Calculated properties

When a slab model of the orthorhombic Pca21 ZrO₂ (001) surface (free-standing, 6 cation layers) (polar axis c, with 1 × (O²⁻ added on the positive face and O²⁻ taken off on the negative face) per 27 Å² cell, faces named by its polarization as cut) is calculated with LDA on r²SCAN+rVV10 geometries (remark: not checked against measurements; the film left that phase as it relaxed, and what it became depends on the search; rough, as the bare film leaves this phase), the energy change from the bare film (per pair of charges put on the faces, negative if favorable) is -0.002 eV.

When an unsupported 6-cation-layer HfO₂ (001) slab cleaved from the tetragonal P42/nmc phase (indexed on a 3.6 × 3.6 × 5.2 Å cell, with 2 × (O replaced by NH) on each face per 25 Å² cell) is calculated with r²SCAN+rVV10 (remark: not checked against measurements; the bare film is only metastable; it may have no barrier to the lower form; only metastable), the energy change from the bare film (per O replaced by NH, taking up NH3 and giving off H2O, negative if favorable) is 1.087 eV.